Computed values

α-cristobalite SiO2(101) with 4.9 single silanols per nm², reaction O-Si(OMe)3* + H2O → O-Si(OH)(OMe)2* + MeOH (co-reactant's ligand exchange; following O-H* + Si(OMe)4 → O-Si(OMe)3* + MeOH; the grafted Si is bonded to one O of the surface), 1.63 nm² cell by rev-vdW-DF2//r2SCAN+rVV10 (remark: not checked against measurements) → adsorption energy prior to reaction (negative values indicate binding) -0.71 eV, overall reaction energy ΔE (isolated reactants → isolated products) 0.22 eV, reaction energy from separated reactants to separated products at the most favorable site found 0.04 eV, pre-desorption reaction energy E_rxn (vs. separated reactants) -0.41 eV, ΔE for desorption of the volatile product 0.63 eV
otherwise H-saturated Si(110), reaction Si3H8(g) → SiH(SiH3)2* + H* (dissociative adsorption) at two top atoms that face each other across a trough (bare Si and bare Si), surface supercell of 1.25 nm² by HSE06-D3(BJ)//r2SCAN+rVV10 (remark: not checked against measurements) → adsorption energy prior to reaction, negative for binding -0.61 eV, overall reaction energy, from the separated reactants to the product -2.84 eV
a-Si₃N₄ (NH₂ areal density = 4.3 nm⁻², NH areal density = 4.3 nm⁻²), etch step (*N)SiF3 + HF(g) → *NH + SiF4(g) (HF breaking the last Si-N back bond; once the site has reacted with 2 HF), Si site, reactant r(Si-F) = 1.57, 1.58, 1.59 Å and r(Si-N) = 1.68 Å, rupture of the 1.68 Å bond, A_cell = 1.16 nm² by HSE06-D3(BJ)//r2SCAN+rVV10 (remark: not checked against measurements; one patch of a glass that a learned potential made; one site of one small amorphous model; the reference surface relaxed to a lower form; the surface is metastable, as it has a lower form) → pre-reaction adsorption energy (negative = favorable) -0.76 eV
Si0.5Ge0.5(100)-(2×1), with one H on each dimer atom, etch step Cl2(g) → Cl (on the site's neighbour Ge) + Cl (on the site's own Si), with the surface's Si-Ge parted (the first reaction of Cl2 near the Si-Si back bond of (*Ge)(*GeH)(*Si)SiH), at a site with one Si that starts bonded to H at 1.49, Si at 2.36, Ge at 2.40 and Ge at 2.45 Å, 1.22 nm² cell by HSE06-D3(BJ)//r2SCAN+rVV10 with a ωB97M-V cluster correction (remark: not checked against measurements; one random arrangement of the alloy) → pre-reaction adsorption energy (negative = favorable) -0.19 eV, energy of the product state with respect to the non-interacting reactants -3.32 eV
otherwise H-covered Ge(001)-2×1, strained by +1.5% in its plane, reaction B2H6(g) → BH3* + BH3(g) (dissociative adsorption) at the two atoms of one dimer (bare Ge and bare Ge), 2.64 nm² cell by r2SCAN+rVV10 (remark: not checked against measurements) → adsorption energy prior to reaction, negative for binding -0.29 eV, reaction energy ΔE, separated reactants → separated products 1.05 eV, reaction energy at the most stable site found, from separated reactants to separated products 0.56 eV
GaAs (111)B (clean, 2x2 reconstruction), reaction AsH2C(CH3)3(g) → AsHC(CH3)3* + H* (dissociative adsorption) at two atoms of one trimer (bare As and bare As), surface supercell of 1.66 nm² by rev-vdW-DF2//r2SCAN+rVV10 (remark: not checked against measurements) → adsorption energy prior to reaction, negative for binding -0.38 eV, overall reaction energy, from the separated reactants to the product -0.37 eV
α-Al₂O₃ (0001), clean surface, etch step CH3Cl(g) → CH3 (on 1 O) + Cl (on 1 Al), with the surface's O-Al and O-Al formed (CH3Cl breaking its C-Cl bond), cell area 1.37 nm² by rev-vdW-DF2//r2SCAN+rVV10 (remark: not checked against measurements) → pre-reaction adsorption energy, negative for a bound state -0.84 eV, reaction energy ΔE_r from the isolated reactants to the product -1.67 eV